Simulation summary

1. 2H-CuAlO2 [P63/mmc], Cu vacancy: r2SCAN with HSE06 band edges number of unpaired electrons (q = 0) 1, number of unpaired electrons (q = -1) 0.00
2. C5H6O6U [P21/c]: r2SCAN+rVV10 theoretical 1L band gap 3.03 eV, theoretical E_g,dir (monolayer) 3.03 eV, theoretical SOC-included band gap E_g of the monolayer 2.63 eV